Simulation summary

Calculations on LiAg3Hg2Si2Se8 [P1] with HSE06 hybrid DFT (remark: doubtful: it includes the strain energy of another functional's geometry) yield an E_mix (ref. Li₂HgSiSe₄ and Ag₂HgSiSe₄, both Pmn21) of -0.599 meV/atom.